First-principles data

According to DLPNO-CCSD(T)/CBS//B3LYP-D4 plus ωB97M-V/SMD solvation, aqueous Si–F bond cleavage in SiH3-F by H2O with the assistance of HF (3 additional explicit H₂O, etchant at 1 mol L⁻¹, associative reaction path) (remark: this method missed its lab check; the change with temperature is unreliable) has a log10 of the per-bond transition state theory rate in s⁻¹ at 80 °C in 1 M etchant of 0.4.